DFT results

strontium aluminum tantalate (#123), P4/mmm order with 67% unlike pairs by PET-OMat-S (machine-learned potential) -> volume 12.3 Å³ per atom